{"compound": "ordered Bi2Se1.5S1.5", "space_group": "Pmc2_1", "method": "r²SCAN+rVV10", "V/N [A^3/atom]": 26.6}
{"compound": "ordered ScMg0.5Zn1.5", "space_group": "P-3m1", "method": "r2SCAN", "V/N [A^3/atom]": 17.9}
{"compound": "SSb", "space_group": "P2_1/c", "method": "vdW-DF-cx", "V/N [A^3/atom]": 27.8}
{"compound": "Y2Ag3 intermetallic", "space_group": "I4/mmm", "method": "r2SCAN", "V/N [A^3/atom]": 22.3}
{"compound": "La2Au3In5", "space_group": "Cmc21", "method": "r2SCAN", "V/N [A^3/atom]": 24.0}
{"compound": "Hf2N", "space_group": "Pnnm", "method": "r2SCAN", "V/N [A^3/atom]": 15.3}
{"compound": "PtSO4", "space_group": "C2/c", "method": "r2SCAN", "V/N [A^3/atom]": 14.3}
{"compound": "BaAu2Bi2", "space_group": "P21/m", "method": "r2SCAN", "V/N [A^3/atom]": 28.9}